Calculated properties

With DFT (LDA), we obtain for a two-dimensional structure of tolbachite (Cl2Cu) (2L) a net spin moment of 0.25 μ_B/atom.

With optB86b-vdW, we obtain for AsGa4N2P (#156) a DOS within ~0.4 eV of EF of 0.090 states/eV per atom.

With SevenNet-l3i5+D3(BJ) (machine-learned potential), we obtain for neutral Zr on the Hf site (Zr_Hf) (site 3 of 3) in ordered Zr0.25Hf0.75O2 (#47) (24-site supercell, all Δμ = 0 relative to the elemental phases) an E_f of 0.77 eV.

Calculations on a (100)-oriented film of Al2Cd (~7 Å thick ({110} of the parent cubic lattice), outermost Cd replaced by Li) with DFT (PBE) yield a DOS within ~0.2 eV of EF of 0.444 states/eV per atom.

With DFT (PBE), we obtain for ordered Al0.75In0.25Sb0.75As0.25 (#160) (remark: doubtful) an orientationally averaged electronic relative permittivity εr,∞ of 14.37.

With DFT (PBEsol), we obtain for ordered Cd0.5Zn0.25Hg0.25S0.25Se0.75 (#6) a compression modulus of 56 GPa.

With PBE+D3, we obtain for ordered In0.5Ga0.5Se0.5Te0.5 (#160) a GH of 14.92 GPa, an aggregate Young's modulus Y (VRH) of 37.41 GPa, a c11 of 61.81 GPa and a c12 of 17.91 GPa.

Calculations on H2Sr (#225) with hybrid DFT (HSE06) yield a calculated maximum gap around the Fermi energy of 1.733 eV and a calculated ε(lowest unoccupied) − ε(highest occupied) of 1.733 eV.

With DFT (PBE), we obtain for the (001) α-cristobalite GeO2 surface (#92) (9.0 Å thick layer) (remark: doubtful: it includes the strain energy of another functional's geometry) a surface energy of 1.46 J m-2.

Calculations on the (100) Al4CuRh surface (#97) (5.9 Å thick layer) with DFT (PBEsol) yield an electron work function of 4.19 eV.

Calculations on the (10-10) surface of ScGaN2 (R-3m) (3.6 Å film) with DFT (r2SCAN) yield a valence band maximum below the vacuum level of 4.36 eV.

With optB88-vdW, we obtain for the (11-20) ordered Sn0.5Ge0.5Se0.5Te0.5 surface (#160) (6.3 Å thick layer) (remark: doubtful: it includes the strain energy of another functional's geometry) a surface energy of 0.50 J m-2.

Calculations on the (101) CuO surface (#131) (10.2 Å thick layer) with DFT (PBE) yield an electron work function of 5.41 eV. Experiment gives CuO (C2/c) a work function of 5.34 eV (photoemission).

Calculations on the (0001) surface of hcp Rh (P63/mmc) (13.2 Å film) with DFT (PBEsol) yield a surface energy of 2.40 J m-2.

Calculations on a two-dimensional structure of BrGe2N (#31) (2L) with PBE0@PBE yield a valence band maximum below the vacuum level of 6.10 eV.

Calculations on Te substituting for I (11-fold site) in BaI2 (P-62m) (16.7% Te) with DFT (r2SCAN) yield a total spin moment per cell of 1 μB and a highest spin magnetic moment among all atomic sites of 0.430 μB.